Computed values

| crystal | symmetry | case | theory | result |
|---|---|---|---|---|
| Cu3 Si1 Te4 | I-42m | neutral missing Cu atom (V_Cu) (site 2 of 2), 32-atom cell | r2SCAN+SOC | electronic density of states near the Fermi level (within about 0.4 eV) 0.479 states/eV per atom |
| Al1 Mo1 N2 Ta2 | P4/nmm | neutral missing N atom (V_N) (next to 1 Al and 5 Ta), 48-atom cell | hybrid DFT (HSE06) | electronic density of states near the Fermi level (within about 0.4 eV) 0.264 states/eV per atom |
| Ag3 Al2 Au3 | P-62m | neutral O interstitial (O_i), 24-atom cell, from the pure elements | DFT (r2SCAN) | defect formation energy -1.8 eV |
| Nb1 Pt3 | I4/mmm | Pd on the Pt site (Pd_Pt) (site 1 of 2), 3.7% Pd | vdW-DF3-opt2 | electronic density of states near the Fermi level (within about 0.4 eV) 0.565 states/eV per atom |